## antiperovskite Sc3InN (Pm-3m), Sr substituting for In, 1 in 8
r²SCAN results
density of states within about 0.4 eV of the Fermi level: 0.662 states/eV per atom

## hafnium germanide (Hf2Ge) (No. 189), point defect Ti_Hf (11-fold site), sublattice concentration 1/18
GGA-PBEsol results
density of states within about 0.4 eV of the Fermi level: 0.548 states/eV per atom

## CrV2S4 (P-1)
HSE results
remark: doubtful: the cell isn't fully relaxed
density of states within about 0.4 eV of the Fermi level: 0.128 states/eV per atom
spin polarisation near the Fermi level: -31.72 %
largest spin moment on one atom: 2.949 μB

## intermetallic CrCuAl2 (No. 123), substitutional vanadium impurity at the chromium site, sublattice concentration 1/8
HSE results
density of states within about 0.4 eV of the Fermi level: 0.298 states/eV per atom
spin polarisation near the Fermi level: 2.30 %
net spin moment of the cell: 25.28 μB
largest spin moment on one atom: 3.519 μB

## MgAg2In (Fm-3m)
HSE results
density of states within about 0.4 eV of the Fermi level: 0.192 states/eV per atom

## In4AlGaAs4Sb2 (No. 12)
vdW-DF2 results
density of states within about 0.4 eV of the Fermi level: 0.477 states/eV per atom

## 2H-NbS2 (P63/mmc), Ru substituting for Nb, 1 in 8
r²SCAN+D3(BJ) results
density of states within about 0.4 eV of the Fermi level: 0.415 states/eV per atom

## intermetallic TiPtAl5 (No. 123), point defect V_Al^{0} (11-fold site), calculated in a cell of 28 atoms
DFT-LDA results
density of states within about 0.4 eV of the Fermi level: 0.475 states/eV per atom

## In2BPAs2 (No. 44), point defect P_i^{0}, calculated in a cell of 30 atoms
DFT-LDA results
density of states within about 0.4 eV of the Fermi level: 0.127 states/eV per atom

## Sr2Pd4Ge3Si (P-4m2), Au substituting for Pd (site 3 of 3), 1 in 16
r²SCAN results
density of states within about 0.4 eV of the Fermi level: 0.460 states/eV per atom

## AlB2-type molybdenum diboride, point defect N_B, sublattice concentration 1/16
GGA-PBEsol results
density of states within about 0.4 eV of the Fermi level: 0.419 states/eV per atom

## calcium palladium aluminum silicide (CaPdAlSi2) (No. 119), point defect Ga_Si, sublattice concentration 1/18
AM05 results
density of states within about 0.4 eV of the Fermi level: 0.215 states/eV per atom